- diffusion of P along the coincidence interface between Cu(111) and N-terminated TiN(111), lattices matched 4:3 by surface cells, in-plane rotation 30°, TiN lattice strained to fit by -2.4% and -2.4%: r²SCAN (remark: this method missed its lab check; an idealized interface) migration energy of the substitutional phosphorus–copper vacancy complex along [-101] 1.47 eV, migration energy of the substitutional phosphorus–copper vacancy complex along [1-21] 1.47 eV, E_m^[-101] (P interstitial/interstitialcy) 0.59 eV, E_m^[1-21] (P interstitial/interstitialcy) 0.59 eV